Simulation summary

* GaTe, two-dimensional crystal, both in-plane lattice constants changed by -1%: PBE0@PBE VBM depth below vacuum 5.54 eV
* CaCl2, sheet, -1.2% biaxial strain in its plane: HSE06 VBM depth below vacuum 9.21 eV
* ZrSSe, two-dimensional crystal, both in-plane lattice constants changed by -1.5%: WC VBM depth below vacuum 5.63 eV
* Bi2STe2, two-dimensional crystal: PBE+D3(BJ) (remark: doubtful) VBM depth below vacuum 6.17 eV
* ordered Hf0.5Zr0.5NBr, two-dimensional crystal: PBEsol VBM depth below vacuum 6.07 eV
* ZrMo2O8, two-dimensional crystal, uniaxially strained in-plane by +3.2%, normal to a shortest lattice vector, remaining dimensions unchanged: PBE+U VBM depth below vacuum 8.73 eV
* MoSSe, two-dimensional crystal, both in-plane lattice constants changed by +3%: WC VBM depth below vacuum 5.57 eV
* InI, two-dimensional crystal: HSE06 VBM depth below vacuum 5.28 eV
* InSbSeTe2, sheet, +0.5% biaxial strain in its plane: HSEsol (remark: doubtful) VBM depth below vacuum 5.94 eV
* GaS, two-dimensional crystal: MS2 VBM depth below vacuum 6.50 eV
* ordered Ga2Se1.5Te1.5, two-dimensional crystal, cell parameters taken from Sb4Se3Te3: HSE06 (remark: doubtful: a control may not isolate what it is meant to, or may not be quite as described) VBM depth below vacuum 5.57 eV
* GeSb2Se4, two-dimensional crystal, -1% in-plane uniaxial strain perpendicular to the shortest lattice vector: LDA (remark: doubtful) VBM depth below vacuum 4.85 eV
* ordered SnS1.25Se0.75, two-dimensional crystal: PW91 (remark: doubtful) VBM depth below vacuum 6.15 eV
* CrMoO6, two-dimensional crystal: r2SCAN (remark: doubtful) VBM depth below vacuum 8.72 eV
* Sb2STe2, two-dimensional crystal: PBE0@PBE (remark: doubtful) VBM depth below vacuum 6.35 eV
* GeBi2Te4, two-dimensional crystal: r2SCAN VBM depth below vacuum 5.31 eV
* SnPtSe4, two-dimensional crystal, both in-plane lattice constants changed by +0.5%: r2SCAN VBM depth below vacuum 5.82 eV
* ordered AlSe0.5S0.5, two-dimensional crystal, both in-plane lattice constants changed by -2%: PBE (remark: doubtful) VBM depth below vacuum 6.05 eV
* ordered GaTe0.5Se0.5, two-dimensional crystal, both in-plane lattice constants changed by -0.5%: PBE (remark: doubtful) VBM depth below vacuum 5.52 eV
* WMoSeS2Te, sheet, -0.8% uniaxial strain along a shortest lattice vector: PBE (remark: doubtful) VBM depth below vacuum 5.80 eV
* ordered MoS1.5Se0.5, two-dimensional crystal: PBE (remark: doubtful) VBM depth below vacuum 5.55 eV
* Bi2InSb3Te9, two-dimensional crystal: r2SCAN+rVV10 (remark: doubtful) VBM depth below vacuum 5.16 eV
* PtS2, two-dimensional crystal: HSE06@PBE VBM depth below vacuum 7.03 eV
* BiSbTe3, two-dimensional crystal, both in-plane lattice constants changed by -0.5%: PBEsol VBM depth below vacuum 5.12 eV